DFT results

Task: estimate the DFT-r2SCAN result for Pt$_{5}$Pd$_{6}$Zr (space group Immm).
Answer: real part of the dielectric function at 633 nm -13 and imaginary part of the dielectric constant at a wavelength of 633 nm 26

Task: estimate the DFT-r2SCAN result for Ga$_{2}$Sr$_{3}$Ge$_{2}$ (space group C2/m).
Answer: real part of the dielectric function at 633 nm 5.5 and imaginary part of the dielectric constant at a wavelength of 633 nm 11

Task: estimate the DFT-r2SCAN result for nickel bismuthide (space group Cmcm).
Answer: real part of the dielectric function at 633 nm -11 and imaginary part of the dielectric constant at a wavelength of 633 nm 22

Q: What does DFT-r2SCAN give for Sc$_{2}$LaO$_{4}$ (space group Cmcm)?
A: The real part of the dielectric function at 633 nm is 0.68 and the imaginary part of the dielectric constant at a wavelength of 633 nm is 0.97.